With r2SCAN+rVV10, we obtain for Cs2Hg3S4 (Ibam) an electron DOS effective mass of 0.32 m_0, an effective conduction band density of states (300 K) of 4.6e+18 cm^-3, an energy separation between the two lowest conduction bands of 0.70 eV, a m$_h$ of 4.3 m_0, a density of states effective mass of holes of 8.2 m_0 and an effective density of states in the valence band at 300 K of 5.9e+20 cm^-3. With r2SCAN+rVV10, we obtain for Zn4MnTe4Se (I-4) a C11 of 76.7 GPa, a C12 of 37.6 GPa, a C13 of 43.2 GPa, a C33 of 71.9 GPa, a C44 of 29.8 GPa and a C66 of 24.4 GPa. Calculations on Pd$_4$Ag$_3$Ga (I4/mmm, tetragonal) with r2SCAN yield a ρλ figure of merit along the worst transport axis of 17.8 ×10⁻¹⁶ Ω m². Calculations on KPuO(PO$_4$) (C2/c, monoclinic) with r2SCAN+U yield a site-resolved magnetic moment (Pu) of 3.46 μ_B. With r2SCAN, we obtain for Sc$_2$Hf$_2$N$_3$ (C2/m, monoclinic) an interband imaginary permittivity ε″ at 0.5 eV of 54, an interband imaginary permittivity ε″ at 0.75 eV of 33, an interband imaginary permittivity ε″ at 1 eV of 26, an interband imaginary permittivity ε″ at 1.25 eV of 20, an interband imaginary permittivity ε″ at 1.5 eV of 16 and an interband imaginary permittivity ε″ at 2 eV of 18. With r2SCAN, we obtain for Na4ZnP6O18·6H2O (P-1) a B/G of 1.83, a longitudinal acoustic velocity of 4.88 km s⁻¹, a S-wave velocity V$_S$ of 2.74 km s⁻¹, a Debye sound velocity v$_D$ of 3.05 km s⁻¹, a θ$_D$ of 407 K and a κ$_{min}$ of 1.2 W m-1 K-1. With r2SCAN+rVV10, we obtain for C$_{16}$H$_{16}$CuN$_2$S$_4$ (P2$_1$/c, monoclinic) a ⟨V$_{Bader}$⟩(N) of 11.1 Å3, a ⟨V$_{Bader}$⟩(H) of 6.5 Å3, a ⟨V$_{Bader}$⟩(Cu) of 14.7 Å3, a ⟨V$_{Bader}$⟩(C) of 10.6 Å3 and a ⟨V$_{Bader}$⟩(S) of 29.6 Å3. Calculations on C$_{11}$H$_8$N$_2$OPbS (P$\bar{1}$, triclinic) with r2SCAN+SOC yield an energy separation of the spin-split valence bands of 0.00 meV, a spin-splitting parameter α of the valence band of 0.00 eV Å, a conduction-band spin splitting of 0.00 meV and a conduction-band spin-splitting constant α of 0.00 eV Å. Calculations on Ca$_2$NiZn (P2$_1$/m, monoclinic) with r2SCAN (remark: metallic, and in good metals electrons carry most of the heat) yield a B/G of 2.09, a longitudinal acoustic velocity of 4.23 km s⁻¹, a S-wave velocity V$_S$ of 2.29 km s⁻¹, a Debye sound velocity v$_D$ of 2.55 km s⁻¹, a θ$_D$ of 264 K and a κ$_{min}$ of 0.59 W m-1 K-1. With HSE06, we obtain for Cu$_6$RhF$_{12}$ (R$\bar{3}$, rhombohedral) a calculated E$_g$ of 0.00 eV. Calculations on Co$_2$NiCu (R$\bar{3}$m, rhombohedral) with r2SCAN yield a magnetic moment of 1.08 μB/atom. With HSE06, we obtain for MnF$_2$ (Pa$\bar{3}$, cubic) a calculated E$_g$ of 4.67 eV. Experiment gives MnF2 (rutile, P42/mnm) a band gap of 9.0 eV.